Q: What does r²SCAN give for Co4Pt2Cu3Ni3 in Pmm2 (1 + 1 superlattice) (remark: doubtful: it includes the strain energy of another functional's geometry)?
A: The energy of formation is 0.0 eV/atom.

Task: estimate the GGA-PBEsol result for tetragonal VCr2 in I4/mmm.
Answer: energy of formation -0.1 eV/atom

Task: estimate the r²SCAN result for cubic TiRhNi4 in F-43m.
Answer: energy of formation -0.3 eV/atom

Q: What does LDA give for orthorhombic NbCuNi in Pma2 (SL with (m, n) = (2, 2)) (remark: doubtful: it includes the strain energy of another functional's geometry)?
A: The energy of formation is 0.0 eV/atom.